Task: estimate the DFT (PBEsol) result for O$_2$Rb$_2$Zn in I4/mmm.
Answer: directionally averaged hole effective mass (harmonic mean) 2.063 m_e, Hill shear modulus 12.33 GPa, Young's modulus (Voigt–Reuss–Hill average) 32.41 GPa, elastic stiffness c11 38.32 GPa and elastic stiffness c12 17.54 GPa

Q: What does hybrid DFT (HSE06) give for La2Se3 in R-3c?
A: The theoretical energy band gap is 3.16 eV.
As measured, La2Se3 (I-43d) has a band gap of 2.3 eV.